Q: What does r2SCAN+rVV10 give for NbOCl (R3m)?
A: The bulk modulus B is 78 GPa.

Task: estimate the r2SCAN+U result for BaV₄O₉ (P4/n).
Answer: bulk modulus B 51 GPa

Q: What does DFT (PBEsol) give for Ti12Ir3Si (Fm-3)?
A: The bulk modulus B is 167 GPa.

Q: What does DFT-LDA give for Sc₂MoTc₃ (P6₃/mmc)?
A: The bulk modulus B is 208 GPa.